Computed values

When the post-reactive complex for SiBr4 + Al(CH3)3 → SiBr3CH3 + Al(CH3)2Br (ligand exchange, gas phase) (singlet spin state) is calculated with r2SCAN-D4//ωB97X-D3(BJ) (remark: not checked against measurements), the H − H(separated reactants) at 298 K is -140.7 kJ mol⁻¹.

We ran PBE0-D3(BJ)//ωB97X-D3(BJ) on the pre-reactive complex in the gas-phase insertion reaction of AlCl3 with SiF2 to give Al(SiClF2)Cl2 (singlet spin state) (remark: not checked against measurements) and found that its H − H(separated reactants) at 298 K is -87.8 kJ mol⁻¹.

When the pre-reaction complex of the gas-phase ligand exchange MoBr4 + SiH2Cl2 → MoBr3Cl + SiH2BrCl (multiplicity = 3) is calculated with ωB97M-V//ωB97X-D3(BJ) (remark: not checked against measurements), the H − H(separated reactants) at 298 K is -11.1 kJ mol⁻¹.

We ran r2SCAN-D4//ωB97X-D3(BJ) on the reactant complex of the gas-phase abstraction ZrCl4 + CH3 → ZrCl3 + CH3Cl (doublet) (remark: not checked against measurements) and found that its H − H(separated reactants) at 298 K is -16.2 kJ mol⁻¹.

We ran r2SCAN-D4//ωB97X-D3(BJ) (ωB97X-V for some structures) on an intermediate of the gas-phase oxidative addition Ru(cymene) + H2 → RuH2(cymene) (triplet, with both the old and the new bonds; cymene: p-cymene) (remark: not checked against measurements) and found that its H − H(separated reactants) at 298 K is -103.3 kJ mol⁻¹.

We ran PBE0-D3(BJ)//ωB97X-D3(BJ) on the reactant complex of the gas-phase oxidative addition Ru(CO)3 + CH3OH → RuH(CH3O)(CO)3 (singlet) (remark: not checked against measurements) and found that its H − H(separated reactants) at 298 K is -105.4 kJ mol⁻¹.

We ran r2SCAN-D4//ωB97X-D3(BJ) on the product complex of the gas-phase abstraction InF3 + SiCl3 → InF2 + SiCl3F (doublet) (remark: not checked against measurements) and found that its H − H(separated reactants) at 298 K is -239.6 kJ mol⁻¹.

When the post-reactive complex for MoCl4 + SiH2I2 → MoCl3I + SiH2ClI (ligand exchange, gas phase) (multiplicity = 3) is calculated with r2SCAN-D4//ωB97X-D3(BJ) (remark: not checked against measurements), the H − H(separated reactants) at 298 K is -24.4 kJ mol⁻¹.

When the precursor complex for gas-phase conversion of HfCl4 and SiH(OSiH3)3 into HfHCl3 and SiCl(OSiH3)3 (singlet; second reactant: a molecular model of a hydride; surface modeled: silica) is calculated with ωB97M-V//ωB97X-D3(BJ) (remark: not checked against measurements), the H − H(separated reactants) at 298 K is -54.1 kJ mol⁻¹.

We ran PBE0-D3(BJ)//ωB97X-D3(BJ) on the post-reactive complex for WF6 + Al(CH3)2Cl → WClF5 + Al(CH3)2F (ligand exchange, gas phase) (singlet spin state) (remark: not checked against measurements) and found that its H − H(separated reactants) at 298 K is -30.4 kJ mol⁻¹.

We ran PBE0-D3(BJ)//ωB97X-D3(BJ) on the reactant complex of the gas-phase oxidative addition Rh(C2H4)Cp + CH3OH → RhH(C2H4)(CH3O)Cp (singlet spin state) (remark: not checked against measurements) and found that its H − H(separated reactants) at 298 K is -63.6 kJ mol⁻¹.

When the reactant complex of the gas-phase protolysis Co(acac)2 + N2H4 → Co(NH2NH)(acac) + Hacac (quartet; Hacac: acetylacetone (enol), acac: acetylacetonate) is calculated with PBE0-D3(BJ)//ωB97X-D3(BJ) (remark: not checked against measurements), the H − H(separated reactants) at 298 K is -42.5 kJ mol⁻¹.